Simulation summary

Within DFT (PBEsol), TaW₄Mo in P1̄, triclinic is found to have a volume of 15.9 Å³ per atom. Within SevenNet-l3i5 (machine-learned potential), BaCuTe₂ in I4̄m2, tetragonal is found to have a volume of 30.7 Å³ per atom. Within DFT (r2SCAN), Sc₂InGaN₄ in P2/m, monoclinic ((001)-plane biaxial strain: +0.8%) is found to have a volume of 11.4 Å³ per atom. ScTaN₂ in R3m, rhombohedral was studied in OFR2, where its volume equals 10.9 Å³ per atom. Au₂ZnSnS₃Te in Cm, monoclinic was studied in WC, where its volume equals 24.2 Å³ per atom. Within hybrid DFT (HSE06), Al₃GaC₂O₂ in Fmm2, orthorhombic is found to have a volume of 11.4 Å³ per atom. ZrMnAu₄ in C2/m, monoclinic was studied in hybrid DFT (HSE06), where its volume equals 18.0 Å³ per atom. Cd₄Zn₃S₆Se in R3m, rhombohedral (pressure: 4 GPa) was studied in r2SCAN0, where its volume equals 21.9 Å³ per atom. ordered Na₁.₇₅Li₀.₂₅O in P4̄3m, cubic was studied in DFT (PBEsol), where its volume equals 13.5 Å³ per atom. YScNb2Ge2 in P4mm was studied in HSEsol, where its volume equals 19.6 Å³ per atom. MgZn₂SSe₂ in I4̄m2, tetragonal ((100)-plane biaxial strain: +2%) was studied in BEEF-vdW, where its volume equals 24.4 Å³ per atom. Within vdW-DF3-opt2, Zn₂ZrO₄ in Imma, orthorhombic is found to have a volume of 12.0 Å³ per atom. LaCu₂Zn₂ in I4/mmm, tetragonal was studied in DFT (PBEsol), where its volume equals 17.6 Å³ per atom. Within EAM (force field), Cu₃Al₅ in P6̄m2, hexagonal is found to have a volume of 15.0 Å³ per atom. ordered CdSe₀.₅Te₀.₅ in R3̄m, rhombohedral was studied in DFT (r2SCAN), where its volume equals 25.5 Å³ per atom. Hf₃TaCN₃ in Pmmm, orthorhombic was studied in r2SCAN+SOC, where its volume equals 11.5 Å³ per atom.